{"compound": "CdGa", "space_group": "P-6m2", "method": "DFT-PBEsol", "D(E) averaged from about 0.2 eV below to about 0.2 eV above EF [states/eV per atom]": 0.422, "orientationally averaged unscreened plasma frequency [eV]": 10.51, "ωp (basal plane) [eV]": 10.78, "c-axis Drude plasma frequency [eV]": 9.964, "direction-averaged resistivity scaling figure of merit (ρ0λ) [10⁻¹⁶ Ω m²]": 6.865, "in-plane ρ0 × λ (⊥ c) [10⁻¹⁶ Ω m²]": 6.404}
{"compound": "BeK3P2Rb", "space_group": "R3m", "method": "r²SCAN+D3(BJ)-ATM", "static relative permittivity": 7.7}
{"compound": "NiP3Si2", "space_group": "Imm2", "system": "+3% uniaxial strain along [100], other dimensions held", "method": "DFT-PBEsol", "lowest optical-branch frequency at the BZ center (negative for an imaginary mode) [cm-1]": 131.8}
{"compound": "AuLiP2", "space_group": "C2/m", "method": "TASK", "average electron effective mass [m₀]": 0.23}
{"compound": "MgZrRu4", "space_group": "F-43m", "system": "on the lattice of MgZrCo4", "method": "PBEsol+SOC", "D(E) averaged from about 0.2 eV below to about 0.2 eV above EF [states/eV per atom]": 0.850}
{"compound": "Al5CoRh4", "space_group": "P4/m", "method": "HSE12s+SOC", "D(E) averaged from about 0.2 eV below to about 0.2 eV above EF [states/eV per atom]": 0.193}
{"compound": "CdHg2STe3Zn", "space_group": "Amm2", "system": "-1.6% biaxial strain in the (001) plane", "method": "Stillinger-Weber (force field)", "lowest optical-branch frequency at the BZ center (negative for an imaginary mode) [cm-1]": 43.66}
{"compound": "Ca2IO6Tl", "space_group": "R3", "method": "MACE-MPA-0 (machine-learned potential)", "VRH shear modulus G [GPa]": 28.34, "E_VRH [GPa]": 76.04, "C11 [GPa]": 125.7, "C12 [GPa]": 67.92, "C13 [GPa]": 56.82, "C33 [GPa]": 109.2}